First-principles data

We ran PBEsol on V_Ga^{0} in tetragonal Al2GaInN4 [I-4] (32-atom cell, chemical potentials of the pure elements) and found that its ΔEf is 7.21 eV. When Fe_Al^{0} (site 2 of 2) in rhombohedral Al2FeLaO6 [R3] (40-atom cell, chemical potentials of the pure elements) is calculated with HSE06 (remark: not the ground state; doubtful: it includes the strain energy of another functional's geometry), the ΔEf is 3.70 eV. We ran SevenNet-0 (machine-learned potential) on V_Ir^{0} in tetragonal Al3HfIr4 [P4/mmm] (32-atom cell, chemical potentials of the pure elements) and found that its ΔEf is 1.34 eV. We ran r2SCAN on As_i^{0} in orthorhombic AsCo4Sb3 [Pmm2] (32-atom cell, chemical potentials of the pure elements) (remark: doubtful: it includes the strain energy of another functional's geometry) and found that its ΔEf is 3.31 eV. When V_In^{0} in tetragonal HgIn2S4 [I4_1/amd] (28-atom cell, chemical potentials of the pure elements) is calculated with PBEsol (remark: doubtful), the ΔEf is 5.36 eV. When Fr_i^{0} in orthorhombic Fr2PtTe2 [Immm] (35-atom cell, chemical potentials of the pure elements) is calculated with r2SCAN, the ΔEf is 1.90 eV. We ran HSE06 on V_S^{0} (site 2 of 2) in monoclinic SSnTe [C2] (24-atom cell, chemical potentials of the pure elements) (remark: doubtful: it includes the strain energy of another functional's geometry) and found that its ΔEf is 0.90 eV. When a neutral Ga vacancy in TaMn4Ga [F-43m] (24-atom cell, from the pure elements) is calculated with MACE-MPA-0 (machine-learned potential), the ΔEf is 3.00 eV. We ran PBEsol on Te_Pb^{0} in monoclinic Cd3PbSe2Te2 [Pm] (32-atom cell, chemical potentials of the pure elements) and found that its ΔEf is 1.81 eV. We ran rVV10 on a neutral Se vacancy (site 3 of 3) in Zr2TiSe6 [P-3m1] (36-atom cell, from the pure elements) and found that its ΔEf is 3.31 eV. When Co_Fe^{0} in trigonal Co3Fe2Ge [P-3m1] (36-atom cell, chemical potentials of the pure elements) is calculated with r2SCAN (remark: doubtful), the ΔEf is 0.56 eV. We ran r2SCAN+SOC on V_Pd^{0} (site 2 of 4) in monoclinic Cu3Pd7 [C2/m] (30-atom supercell, Pd-rich conditions) (remark: doubtful: it includes the strain energy of another functional's geometry) and found that its ΔEf is 1.34 eV. We ran PBEsol on V_Ge^{0} in tetragonal AlBaGeZn2 [I4mm] (25-atom cell, chemical potentials of the pure elements) (remark: doubtful) and found that its ΔEf is 2.03 eV. We ran r2SCAN on V_Ni^{0} (next to 4 Al, 4 Cu and 4 Ni) in orthorhombic Al2CuNi3 [Cmmm] (36-atom cell, chemical potentials of the pure elements) and found that its ΔEf is 1.44 eV. When a neutral Ga vacancy (next to 3 P and 1 Sb) in In2Ga3PSb4 [Cm] (30-atom cell, from the pure elements) is calculated with PBEsol (remark: doubtful), the ΔEf is 2.20 eV. When a neutral Cr vacancy in AgCr4AlS8 [F-43m] (28-atom cell, from the pure elements) is calculated with SCAN+rVV10 (remark: not the ground state; doubtful: it includes the strain energy of another functional's geometry), the ΔEf is 4.88 eV. When a neutral C vacancy in Ge6SiC [P1] (32-atom cell, from the pure elements) is calculated with PBEsol, the ΔEf is -1.59 eV. We ran r2SCAN on V_Cu^{0} in tetragonal Ag2CuSn [P4/mmm] (32-atom cell, chemical potentials of the pure elements) and found that its ΔEf is 0.01 eV. We ran r2SCAN+rVV10 on a neutral C interstitial in TiNi2Al5 [I4/mmm] (32-atom cell, from the pure elements) and found that its ΔEf is 0.57 eV. We ran PET-OMat-S (machine-learned potential) on C_i^{0} in hexagonal Ni2W [P6/mmm] (36-atom supercell, Ni-rich conditions) and found that its ΔEf is 0.84 eV. When V_Sc^{0} in tetragonal Pd6SbSc [P4/mmm] (32-atom cell, chemical potentials of the pure elements) is calculated with r2SCAN+D3(BJ)-ATM, the ΔEf is 4.46 eV. When a neutral Si vacancy in YPd5Si [P4/mmm] (28-atom cell, from the pure elements) is calculated with PBEsol, the ΔEf is 4.43 eV. When a neutral Sc vacancy (site 3 of 3) in Sc5BiTe4 [Immm] (30-atom cell, from the pure elements) is calculated with r2SCAN+SOC (remark: doubtful: it includes the strain energy of another functional's geometry), the ΔEf is -0.18 eV. We ran vdW-DF on a neutral Zn vacancy (next to 4 Nb and 8 Zn) in ZrNbZn6 [P4/mmm] (32-atom cell, from the pure elements) (remark: doubtful: it includes the strain energy of another functional's geometry) and found that its ΔEf is 2.15 eV. We ran TM on C_i^{0} in orthorhombic Cr3Mo5N8 [Pmm2] (32-atom cell, chemical potentials of the pure elements) (remark: doubtful: it includes the strain energy of another functional's geometry) and found that its ΔEf is 3.12 eV. We ran PET-MAD-S 1.6+D3(BJ) (machine-learned potential) on V_Zn^{0} (site 5 of 6) in rhombohedral CdSe7Zn6 [R3m] (42-atom cell, chemical potentials of the pure elements) and found that its ΔEf is 3.51 eV. We ran MACE-MPA-0 (machine-learned potential) on V_Fe^{0} (site 1 of 4) in cubic CoFe15 [Pm-3m] (32-atom supercell, Co-rich conditions) and found that its ΔEf is 2.15 eV. We ran HSE06 on Vac_Nb^{0} in rhombohedral AlNb2V3 [R-3m] (24-atom cell, chemical potentials of the pure elements) (remark: doubtful: it includes the strain energy of another functional's geometry) and found that its ΔEf is 4.31 eV. When a neutral Ba vacancy (site 1 of 2) in Ba3Sc2NbO9 [P-3m1] (30-atom cell, from the pure elements) is calculated with OFR2 (remark: doubtful: it includes the strain energy of another functional's geometry), the ΔEf is 9.39 eV. We ran r2SCAN on a neutral Ba vacancy in BaOsO3 [Pm-3m] (35-atom cell, from the pure elements) and found that its ΔEf is 5.29 eV. We ran PBEsol on V_O^{0} in cubic CaGd2O4 [Fd-3m] (28-atom cell, chemical potentials of the pure elements) and found that its ΔEf is 6.47 eV. We ran BEEF-vdW on V_I^{0} in tetragonal Br4I2NbRb2 [I4/mmm] (36-atom cell, chemical potentials of the pure elements) (remark: doubtful: it includes the strain energy of another functional's geometry) and found that its ΔEf is 1.98 eV.